Crystal; Symmetry; Case; Theory; Remark; Result
a-Ga-Zn-O (cation ratio Ga:Zn = 1:1); -; O atom (bonded to 2 Ga and 2 Zn at 1.90 to 2.11 Å), defect-free, melt-quenched sample 2; HSE06 on r2SCAN geometries; "such values missed their lab check; a learned potential made the glass"; oxygen-17 quadrupolar coupling C_Q 1.85 MHz
Ga3≡N• dangling bond near the Si₃N₄/polar GaN interfaces; -; 0.8 Å into the GaN from interface 2, the N face, (000-1), of GaN against Si3N4, total charge +1, reaction: N-H + H on an anion → bare N + H2; HISS; "one path at one site in one model; a doubtful saddle; no saddle lies above both ends; a lower spin state wasn't relaxed; not checked against measurements"; activation barrier in the forward direction 5.84 eV
the first intermediate in the aqueous cleavage of the Si-Si bond of Si(OH)3-SiH3 (a cluster model of silicon) by water (helped by ethylenediamine); -; "3 further explicit waters, etchant at 1 mol/L, associative path; at this point: adduct"; ωB97M-V/SMD//B3LYP-D4; -; "Wiberg index of the scissile Si–Si bond to the leaving group 0.84; IAO partial charge of the central Si 1.54 e; partial charge on the leaving silicon from intrinsic atomic orbital analysis 0.22 e"
the aqueous cleavage of the B-O bond of BF2-OSi(OH)3 (a cluster model of borosilicate glass) by water (helped by H3PO4); -; 3 further explicit waters, etchant at 1 mol/L, associative path; LC-ωPBE-D3(BJ)/SMD//B3LYP-D4; this method missed its lab check; "complexation free energy at 25 °C (reactant complex minus separated reactants) 16.7 kJ/mol; Gibbs energy change from the separated reactants to the first intermediate (adduct) at 25 °C -21.6 kJ/mol; Gibbs free energy of the second intermediate (adduct) relative to the separated reactants at 25 °C -8.4 kJ/mol; Gibbs free energy of TS3 (B-O bond cleavage) relative to the separated reactants at 25 °C 18.2 kJ/mol; relative free energy of the product complex (PC) at 25 °C, with the sum of the isolated reactants set to zero -24.0 kJ/mol"
iPrOH adsorbed on bare TiN(100); -; non-dissociative adsorption, θ = 0.86 nm⁻²; r2SCAN+rVV10; -; "Bader net charge on the adsorbed molecule or its fragments -0.03 e; change in work function on adsorption (ΔΦ) -0.43 eV"
zinc-blende GaAs; F-43m; B on Ga's site next to O on As's site, charge +1; r2SCAN; -; "average Bader charge of 2 As atoms 4.2 Å from the defect center -0.65 e; average Bader charge of 2 Ga atoms 4.2 Å from the defect center 0.67 e; atoms-in-molecules (AIM) charge of one arsenic atom 4.4 Å from the defect's center -0.66 e; atoms-in-molecules (AIM) charge of one arsenic atom 4.6 Å from the defect's center -0.65 e; average Bader charge of 2 As atoms 5.0 Å from the defect center -0.66 e"
H_fcc/Ru(0001) at θ_H = 1; -; N atom (bonded to 2 H and N, and to Ru of the surface) of intact adsorbed N2H4, coverage 0.99 × 10¹⁴ cm⁻²; r2SCAN ΔSCF on r2SCAN+rVV10 geometries; -; nitrogen 1s electron binding energy below the Fermi level after calibration against a single experimental peak 400.33 eV
amorphous InGaZnO₄ quenched at 3 K/ps; -; "O atom (bonded to 1 In and 1 Ga; to 1 In, 1 Ga and 1 Zn without the defect; 2.99 Å from the defect) at an O vacancy holding two H (charge 0; as two H on metals; the missing O was bonded to 2 In and 1 Zn; nearest metals In at 2.0 Å, In at 2.1 Å, Zn at 2.2 Å, Ga at 2.9 Å and Zn at 3.3 Å)"; HSE06 on r2SCAN geometries; "such values missed their lab check; a learned potential made the glass"; oxygen-17 quadrupolar coupling C_Q 5.47 MHz